Simulation summary

| Compound | Space group | Case | Functional | Defect formation energy [eV] |
|---|---|---|---|---|
| PbZnO2 | P4/nmm, No. 129 | neutral vacant oxygen site (next to 4 Pb), vs. pure elements, 32 atoms/cell | GGA-PBEsol | 3.53 |